DFT results

According to HSE06, Ba6Y3Cu9O20 (Pmmm, orthorhombic) has a magnitude of the largest Cu magnetic moment within atomic spheres of 0.68 Bohr magnetons and a magnitude of the largest O magnetic moment within atomic spheres of 0.16 Bohr magnetons.
According to r²SCAN, Y2CuAu (P2_1/m, monoclinic) has an electric field gradient Vzz at Cu of 3.60 ×10²¹ V/m², a copper electric field gradient (EFG) asymmetry parameter of 0.74, a Cu quadrupolar coupling constant CQ (absolute value) of 19.1 MHz and a highest NQR transition frequency for Cu of 10.4 MHz.